Calculated properties

crystal & space group & theory & remark & energy of mixing from NaO and NaS in the P-62m structure [meV/atom] \\
\hline
Na$_6$S$_5$O & P31m & r²SCAN & doubtful: the cell and its end members may not have kept one structure & -3.899 \\